Computed values

In2AlGaP2As2 (Fmm2) was studied in HSEsol, where its calculated maximum bandgap in the neighbourhood of the Fermi energy equals 1.409 eV and its calculated E_LUMO − E_HOMO equals 1.409 eV.

Within MACE-MPA-0 (machine-learned potential), the L11 PtCo(11-20) surface (4.1 Å thick film) is found to have a surface formation energy of 2.09 J/m².

zinc titanium oxide (Zn₂Ti₃O₈) (R-3m) was studied in MACE-MPA-0 (machine-learned potential), where its formation energy equals -2.63 eV/atom.

Within DFT-PBE, the silver aluminum telluride(11-20) surface (R-3m) (6.1 Å thick film) is found to have an average nearest-neighbour interatomic distance of 2.782 Å, an extent of the slab's atomic coordinates along the surface normal of 4.167 Å and a separation of the closest pair of atoms of 2.728 Å.

the cesium triiodide(010) surface (Pnma) (6.8 Å thick film) was studied in DFT (LDA), where its electron affinity equals 4.15 eV.

ordered Ge₀.₅Si₀.₅O₂ (Pc) was studied in DFT-PBEsol, where its separation of the closest pair of atoms equals 1.628 Å.

Within DFT (LDA), a Sb dopant on a Se site (SbSe) (site 1 of 2) in Cd₃Se₂Te (P2₁) (1 of 8 replaced) (remark: doubtful: it includes the strain energy of another functional's geometry) is found to have a ΔE_sub of 2.13 eV.

A sheet of BiSb3O4Br4 was studied in r²SCAN+rVV10 (remark: doubtful), where its electron affinity equals 4.86 eV.

A nanosheet of Ni₃Cl₅Br (Cm) (2-layer) was studied in rev-vdW-DF2, where its average nearest-neighbour interatomic distance equals 2.399 Å, its separation of the outermost nuclei along the surface normal equals 8.640 Å and its avg. interlayer spacing equals 5.817 Å.

A Ga dopant on a Sn site (GaSn) (site 2 of 2) in ordered Sn₀.₇₅Ge₀.₂₅O₂ (Cmmm) (1 of 6 replaced) was studied in vdW-DF2 (remark: doubtful: it includes the strain energy of another functional's geometry), where its ΔE_sub equals 0.78 eV.

Within DFT-PBE, BiSb3 (R3m) is found to have a DOS within ~0.4 eV of EF of 0.220 states/eV per atom.

Within DFT-PBEsol, ordered GaP₀.₅Sb₀.₅ (P3m1) (remark: doubtful: it includes the strain energy of another functional's geometry) is found to have a formation energy of -0.17 eV/atom.

Within PET-OMAD-S+D3(BJ) (machine-learned potential), ordered PbHf₀.₇₅Zr₀.₂₅S₃ (Pm) is found to have a V/N of 21.3 Å³ per atom.

Within DFT-PBEsol, ordered Si₀.₃₇₅Ge₀.₆₂₅ (Amm2) (remark: doubtful: the gap is so narrow that the bands may be crossed or inverted) is found to have a calculated bandgap of 0.10 eV.

Within optB88-vdW, a nanosheet of TiPBr (Pmmn) (2-layer) is found to have a DOS within ~0.2 eV of EF of 0.185 states/eV per atom.

Within DFT (LDA), an O dopant on a N site (ON) (next to 4 In and 2 Sc) in ordered Sc₀.₆In₀.₄N (C2/m) (1 of 15 replaced) is found to have a calculated maximum bandgap in the neighbourhood of the Fermi energy of 1.130 eV and a calculated E_LUMO − E_HOMO of 0.000 eV.

Within DFT-PBEsol, the (100) surface of SrPbHf2O6 (I-42m) (8.6 Å film) is found to have an electron affinity of 2.80 eV.

Within DFT-PBEsol, the (001) surface plane of copper tantalum sulfide (CuTaS₃) (Pnma) (11.7 Å thick film) is found to have a VBM depth below vacuum of 5.53 eV.

hafnium tin oxide (HfSn₃O₈) (P2/m) was studied in DFT-PBEsol, where its calculated bandgap equals 1.56 eV.

A (110) slab of intermetallic CaAu₂Cd (approx. thickness 7 Å, Mg instead of the outermost Ca) was studied in WC (remark: doubtful), where its DOS within ~0.2 eV of EF equals 0.355 states/eV per atom.

Within r²SCAN+rVV10, a nanosheet of 3R-molybdenum disulfide (2-layer) (remark: doubtful) is found to have an electron effective mass m* of 0.47 m_e.

The (010) surface of RuCoCuAl3 (Amm2) (4.1 Å film) was studied in DFT-PBEsol, where its calculated bandgap equals 0.00 eV.

Within DFT-PBEsol, yttrium scandium indium nitride (YSc₂InN₄) (R-3m) is found to have a c13 of 98.19 GPa, a c33 of 369.1 GPa and a c44 of 105.2 GPa.

silver copper fluoride (AgCuF₄) (P2₁/c) was studied in MS2 (remark: doubtful: it includes the strain energy of another functional's geometry), where its formation energy equals -1.18 eV/atom.